DFT results

According to DFT (r2SCAN), an O atom (bonded to 2 Ga and 2 Zn; to 2 Ga and 1 Zn without the defect; 3.59 Å from the defect) at an O vacancy (charge +2; the missing O was bonded to 2 Ga and 1 Zn; nearest metals Zn at 2.1 Å, Ga at 2.1 Å, Ga at 2.5 Å, Ga at 3.1 Å and Ga at 3.7 Å) in amorphous Ga-Zn oxide (Ga:Zn = 1:1) (remark: not checked against measurements; a learned potential made the glass; includes a lasting rearrangement of the glass; without the cell's charged background, about 0.2 eV higher per unit of positive charge; with the core hole its sign may differ) has an O 1s XPS binding energy shift (initial-state approximation) referenced to the mean of all O sites in the defect-free film of 0.15 eV and an initial-state O 1s core-level binding energy shift relative to the same atom in the defect-free structure of 0.49 eV.
According to DFT (r2SCAN), an O atom (bonded to 1 Ga and 3 Zn; 3.44 Å from the defect) at interstitial H (charge -1; as a hydroxyl; nearest metals Ga at 2.4 Å, Zn at 2.5 Å, Zn at 3.1 Å, Ga at 3.1 Å and Zn at 3.2 Å) in a-Ga-Zn-O (cation ratio Ga:Zn = 2:1) (remark: not checked against measurements; a learned potential made the glass; it may ionize in a larger cell; metals trap two of the electrons; without the cell's charged background, about 0.2 eV higher per unit of positive charge; with the core hole its sign may differ) has an O 1s XPS binding energy shift (initial-state approximation) referenced to the mean of all O sites in the defect-free film of -0.05 eV and an initial-state O 1s core-level binding energy shift relative to the same atom in the defect-free structure of -0.24 eV.
At the DFT (r2SCAN) level, an O atom (bonded to 1 In and 3 Zn; 2.96 Å from the defect) at an O vacancy holding one H (charge +1; as H on metal; the missing O was bonded to 1 In and 3 Zn; nearest metals Zn at 1.8 Å, In at 2.1 Å, Zn at 2.5 Å, Zn at 2.6 Å and Zn at 2.9 Å) in amorphous In-Zn oxide (In:Zn = 1:3) (remark: not checked against measurements; a learned potential made the glass; without the cell's charged background, about 0.2 eV higher per unit of positive charge; with the core hole its sign may differ) shows an O 1s XPS binding energy shift (initial-state approximation) referenced to the mean of all O sites in the defect-free film of 0.00 eV and an initial-state O 1s core-level binding energy shift relative to the same atom in the defect-free structure of 0.02 eV.
According to DFT (r2SCAN), an O atom (bonded to 3 Ga; 2.83 Å from the defect) at an O vacancy with one H 2.5 Å away (charge -1; as H on metal; the missing O was bonded to 1 In and 2 Zn; the metals nearest to the vacant site are Zn at 1.2 Å, In at 1.9 Å, Zn at 2.8 Å, Ga at 3.1 Å and Ga at 3.4 Å) in amorphous InGaZnO4 with a low mass density of 5.24 g cm⁻³ (remark: not checked against measurements; a learned potential made the glass; metals trap two of the electrons, and in HSE06 such forms are almost never as stable as charge +1; without the cell's charged background, about 0.2 eV higher per unit of positive charge; with the core hole its sign may differ) has an O 1s XPS binding energy shift (initial-state approximation) referenced to the mean of all O sites in the defect-free film of 0.38 eV and an initial-state O 1s core-level binding energy shift relative to the same atom in the defect-free structure of -0.25 eV.